{"compound": "InAl2As3", "space_group": "I-4m2", "system": "(100) surface, 6.2 Å film", "method": "DFT (PBEsol)", "valence band maximum below the vacuum level [eV]": 5.13}
{"compound": "ZrO2", "space_group": "Pca21", "system": "(100) surface, 10.5 Å film", "method": "DFT (PBE)", "valence band maximum below the vacuum level [eV]": 7.29}
{"compound": "GeSiO4 (100)", "space_group": "P21, monoclinic", "system": "4.3 Å thick film", "method": "HSE06@PBE", "valence band maximum below the vacuum level [eV]": 9.72}
{"compound": "tetragonal HfO2 (100)", "system": "8.9 Å thick film", "method": "r2SCAN meta-GGA", "valence band maximum below the vacuum level [eV]": 5.33}